compound  space group  case  experiment  method  result
Ga$_2$LuScO$_6$  Cm, monoclinic  -  -  DFT-r2SCAN  mean electron mass 0.37 m_e
Bi$_3$Se$_4$  R$\bar{3}$m, rhombohedral  2D form, 2 monolayers  -  DFT-r2SCAN  work function 4.61 eV
(0 1 0)-oriented Fe$_5$Ni surface  Cmmm, orthorhombic  7.8 Å thick film  -  DFT-PBEsol  mean distance to the nearest neighbour 2.402 Å; distance between the film's outermost nuclei 5.923 Å; shortest distance between two atoms 2.374 Å
tetragonal dimanganese arsenide  P4/nmm, tetragonal  silicon at the arsenic position, substitution level 1/8  -  DFT-PBE  substitution energy -0.33 eV
MnAu$_4$  I4/m, tetragonal  -  saturation moment per atom 0.83 μB (macroscopic magnetization)  DFT-PBEsol  net moment 0.81 μB/atom
elpasolite cesium sodium yttrium fluoride  -  zirconium at the yttrium position, substitution level 1/4  -  DFT-r2SCAN  net spin moment of the cell 0.999 μB; largest spin moment on one atom 0.750 μB
chalcopyrite LiInTe2  I-42d  neutral In vacancy, 32-atom cell, from the pure elements  -  DFT-PBE  defect formation energy 3.75 eV
w-boron nitride  P6$_3$mc, hexagonal  neutral vacancy on the nitrogen sublattice, supercell of 48 atoms  -  optB86b-vdW  net spin moment of the cell 1 μB; largest spin moment on one atom 0.354 μB